DFT results

Compound  Case  Method  Remark  Result
Al(C2H5) adsorbed on Al-terminated Al3Ti(110) precovered with 10.7 C per nm²  A = 1.4 nm²  rev-vdW-DF2  the surface itself rearranges; the layer has a lower arrangement that the search missed; may include a further rebuilding of the surface  shortest bond from adsorbate Al to surface Al 2.59 Å; shortest bond from adsorbate Al to surface Ti 2.76 Å; Al-C bond length within the adsorbate 1.97 Å; longest C-H bond length within the adsorbate 1.11 Å; C-C bond length within the adsorbate 1.54 Å
Al(Me-amd) adsorbed on Al-terminated Ni2Al3(10-11)  Me-amd: N,N'-dimethylacetamidinate  rev-vdW-DF2  -  shortest bond from adsorbate Al to surface Al 2.56 Å; shortest bond from adsorbate N to surface Al 1.95 Å; shortest bond from adsorbate C to surface Al 2.13 Å; Al-N bond length within the adsorbate 2.03 Å; longest C-N bond length within the adsorbate 1.52 Å; C-C bond length within the adsorbate 1.53 Å
AlH(CH3) adsorbed on Al-terminated RuAl(100) precovered with 2.5 Me-amd per nm²  1.61 nm² cell, Me-amd: N,N'-dimethylacetamidinate  rev-vdW-DF2  -  shortest bond from adsorbate Al to surface Al 2.53 Å; shortest bond from adsorbate Al to surface Ru 2.56 Å; shortest bond from adsorbate H to surface Al 1.78 Å; Al-C bond length within the adsorbate 2.01 Å; longest C-H bond length within the adsorbate 1.11 Å; Al-H bond length within the adsorbate 1.75 Å